First-principles data

α-cristobalite SiO2(101) with 4.9 single silanols per nm², loss peak (mostly the O-H stretch of weakly hydrogen-bonded OH bonded to Si; the lower in wavenumber of 2 such) in the infrared difference spectrum (after less before, reacting groups only, field normal to the surface, 20 cm-1 line width) of the step O-H* + SiMe3(NEt2) → O-SiMe2(NEt2)* + CH4, 1.6 nm² cell
functional: r2SCAN+rVV10
remark: such values missed their lab check in r2SCAN+rVV10; the product may have lower forms
ω_harm: 3696 cm⁻¹